DFT results

We ran DFT-r2SCAN on BaPdO2 [Pnma] and found that its E_form is -1.8 eV atom⁻¹.
When RaCa7W8O32 [#1] is calculated with r²SCANh, the E_form is -2.8 eV atom⁻¹.
When HgZn6O7 [R3] is calculated with r²SCAN+rVV10, the E_form is -1.4 eV atom⁻¹.
When Nb49Ge23 [#6] is calculated with DFT-r2SCAN, the E_form is -0.5 eV atom⁻¹.
When K2Li3MnO4 [#142] is calculated with r²SCAN+U, the E_form is -1.9 eV atom⁻¹.
When Ta3VSb12O32 [#1] is calculated with HSEsol, the E_form is -1.8 eV atom⁻¹.
We ran DFT-r2SCAN on HfV2Ga4 [#139] and found that its E_form is -0.4 eV atom⁻¹.
We ran DFT-r2SCAN on InTa6C3Se6 [P-31m] and found that its E_form is -0.8 eV atom⁻¹.